amorphous In-Ga-Zn-O (In:Ga:Zn = 2:1:1), O atom (neighbours Ga at 1.84 Å (which has 4 O), Zn at 2.01 Å (4 O), In at 2.10 Å (5 O); 2.46 Å from the defect) at an O vacancy (charge +2; the missing O was bonded to 2 In and 1 Zn; nearest metals In at 2.2 Å, Zn at 2.4 Å, In at 2.4 Å, In at 3.1 Å and Zn at 3.2 Å) by HSE06 on r²SCAN geometries (remark: such values missed their lab check; a learned potential made the glass) -> ¹⁷O NMR quadrupolar coupling parameter C_Q 4.19 MHz, η_Q 0.78
gaseous RhS2, name: rhodium disulfide by ωB97M-V//ωB97X-D3(BJ) (remark: not checked against measurements; a ground state's spin is unsure; a species has a lower, rearranged form) -> vertical electron affinity 2.73 eV
AlAs (No. 216), Sc on Al's site at the intrinsic stacking fault on (111), net charge 0 e by r2SCAN -> Bader charge on Sc at the site closest to the fault plane 1.69 e, nearest-neighbor distance of Sc on the site nearest the fault plane 2.599 Å, net atomic charge of Sc from Bader analysis, far from the fault 1.69 e, shortest interatomic distance to Sc at a site far from the fault 2.596 Å, defect relaxation volume away from the fault, in the bulk-like region 10.7 Å³
the reaction CHOH* → CH* + OH* on Mo/N-terminated β-Mo2N(001) by r²SCAN+rVV10//rev-vdW-DF2 (remark: the same calculation in rev-vdW-DF2 missed its lab check; the program warned about an electronic state; the saddle has no imaginary mode on a rigid slab) -> reaction barrier measured from the adsorbed reactant 0.22 eV
gas-phase dissociation CoCp(CO)(N2) → Co(CO)(N2) + Cp by PBE0-D3(BJ)//ωB97X-D3(BJ) (remark: not checked against measurements; a ground state's spin is unsure) -> dissociation energy at 0 K 2.94 eV
dissociation of SOCl2 into SOCl and Cl in the gas phase by r²SCAN-D4//ωB97X-D3(BJ) (remark: not checked against measurements) -> dissociation energy at 0 K 2.25 eV
bare Cu(111) slab, reaction [C5H4N]* + Ru(dmbd)(CO)3 → [C5H4N]Ru(dmbd)(CO)2* + CO (Ru(dmbd)(CO)3 = tricarbonyl(2,3-dimethylbutadiene)ruthenium) at a full inhibitor layer of pyridine (bound by pyridine → C5H4N* + ½ H2; 4.7 per nm²), 1.48 nm² periodic slab, gas held at 10 Pa by transition-state theory on optB88-vdW//r²SCAN+rVV10 (remark: not checked against measurements; from a constrained structure, not a true saddle; with estimated vibrations) -> activation energy for reaction out of the adsorbed state from the Arrhenius equation at 250 °C 2.61 eV, log10 of the rate constant from the adsorbed state in s⁻¹ at 250 °C -14.1, base-10 logarithm of the reactive sticking coefficient, 250 °C -27.4
wurtzite AlN with La on 8.33% of the cation sites, (0001) film at -3% biaxial strain, one quasi-random Al44La4N48 cell by r²SCAN+rVV10 -> mean Z*_⊥(Al), perpendicular to c 2.57 e, Z*_33(Al), mean, with axis 3 along c 2.71 e, mean Z*_⊥(La), perpendicular to c 3.84 e, Z*_33(La), mean, with axis 3 along c 3.99 e, mean Z*_⊥(N), perpendicular to c -2.67 e, Z*_33(N), mean, with axis 3 along c -2.81 e